Simulation summary

| Crystal | Space group | Method | Result | lab value |
|---|---|---|---|---|
| rhombohedral MgBeZn2S4 (magnesium beryllium zinc sulfide) | R3m | DFT-r2SCAN | calculated band gap 3.38 eV | - |
| tetragonal MgTiO3 (magnesium titanium oxide) | P4mm | GW (G₀W₀@LDA) | calculated lowest direct bandgap 5.363 eV | MgTiO3 (geikielite, R-3): band gap = 3.7 eV |